First-principles data

crystal & space group & theory & result \\
\hline
LuRh2 Laves phase & - & r²SCAN+rVV10 & net spin moment 0.0 μ_B/atom \\
SrZn3Te4 & I-42m & HSE06 & enthalpy of formation -0.8 eV/atom \\
β-MgAgSb & - & r2SCAN & spectral bandwidth of optical hyperbolicity 0.00 eV; CIELAB chroma 7; L* colour parameter 75; color coordinate a* 3; yellowness (b*) -6; lowest plasma energy ħω_p over all polarisations 1.92 eV \\
orthorhombic LaGeH & Cmcm & r2SCAN & r2SCAN product λ⟨ω²⟩ of EPC constant and mean square phonon frequency 427 meV²; ω_log 19.1 meV \\
cubic radium lutetium tantalum oxide Ra2LuTaO6 & Fm-3m & HSE06 & enthalpy of formation -3.2 eV/atom \\
PaCoC2 & Amm2 & r2SCAN & crystal density 10.74 g/cm³; energy relative to competing phases 57 meV atom⁻¹; cohesion energy 6.83 eV/atom; D(EF) 0.81 per eV per atom \\
trigonal ordered Pd2Ga0.5Al2.5 & P-3m1 & r²SCAN, from the optical spectrum & free-carrier plasma energy 5.76 eV \\
K2Sr2Pt & P-3m1 & r2SCAN & cell volume per atom 52 A^3/atom \\
TlF-I & - & optB86b-vdW & E_exfol 19.0 meV/Å² \\
ScMgGe & Pnma & PBE & net spin moment 0.0 μ_B/atom \\
orthorhombic Ca2SiO4 & Pna21 & r2SCAN & static dielectric constant ε0 11 \\
LiIn2Pb & P4/mmm & r2SCAN & enthalpy of formation -0.1 eV/atom \\